Simulation summary

HSE06 hybrid DFT gives interstitial O in amorphous In-Ga-Zn oxide (In:Ga:Zn = 3:1:1) (at a site where it rests at charge 0 as a peroxide ion, with O bonded to Ga at 1.89 Å, In at 2.23 Å, and O bonded to Zn at 2.03 Å, In at 2.24 Å) (remark: a learned potential made the glass; not checked against measurements, and a related check on crystals missed; one site in one model) a transition level above valence band (0/-2) of 1.83 eV.
HSE06 hybrid DFT predicts that substitutional Sc (ScSi) in diamond cubic silicon (net spin 0 μB at charge +1 and 1 μB at charge 0, in a metastable form at charge +1) (remark: one charge would lose its carrier to a band) has a transition level above valence band (+1/0) of -0.04 eV and a transition level below conduction band (+1/0) of 1.18 eV.